With r2SCAN+rVV10, we obtain for PtGe7Te16 [I-4] a computed band gap Eg of 0.00 eV.